Computed values

With LAK on r2SCAN geometries, we obtain for a Ga atom (bonded to 4 O; 3.68 Å from the defect) at an O vacancy holding one H (charge +1; as H on metal; the missing O was bonded to 2 In and 1 Ga; nearest metals Ga at 1.5 Å, In at 2.2 Å, In at 2.7 Å, Ga at 3.5 Å and Ga at 3.6 Å) in amorphous InGaZnO4 (cooled at 270 K/ps) (remark: such values missed their lab check; a learned potential made the glass; the sign means little, as η is near 1) a ⁷¹Ga C_Q of -14.6 MHz.